r2SCAN run on Mn3Co3B2 (Amm2) finished: ρ_calc = 7.43 g/cm3, cohesive energy = 4.78 eV per atom, N(E_F) = 0.31 per eV per atom
r2SCAN run on Li2AuBi (Cmcm, No. 63) finished: ρ_calc = 8.22 g/cm3, cohesive energy = 2.68 eV per atom, N(E_F) = 0.04 per eV per atom
r2SCAN run on EuMn2P2 (P-3m1) finished: magnetization M = 0.00 Bohr magnetons per atom
HSE06 run on InTa3O9 (C2, No. 5) finished: magnetization M = 0.00 Bohr magnetons per atom
r2SCANh run on vanadium(II) oxide (P63/mmc, No. 194) finished: magnetization M = 0.00 Bohr magnetons per atom
r2SCAN+U run on NiRhF7 (P-1, No. 2) finished: ρ_calc = 4.42 g/cm3, decomposition energy ΔE_d (compound minus competing phases) = 31 meV atom⁻¹, N(E_F) = 0.23 per eV per atom
PBE run on LiBaSb (Pnma, No. 62) finished: formation energy = -0.96 eV per atom
PBE run on KYSn (Pnma, No. 62), no spin finished: ρ_calc = 3.80 g/cm3, cohesive energy = 3.09 eV per atom
r2SCAN run on Zr2FeH5 (I4cm, No. 108) finished: ρ_calc = 5.97 g/cm3, decomposition energy ΔE_d (compound minus competing phases) = 78 meV atom⁻¹, cohesive energy = 3.86 eV per atom, N(E_F) = 0.24 per eV per atom
r2SCAN+U run on OsVF8 (P-1) (remark: the magnetic order is undecided) finished: magnetization M = 0.00 Bohr magnetons per atom
r2SCAN run on LuTaFe4 (F-43m) finished: calculated E_g = 0.00 eV
r2SCAN run on ZrNbNi2Ga2 (P-62m, No. 189) finished: magnetization M = 0.00 Bohr magnetons per atom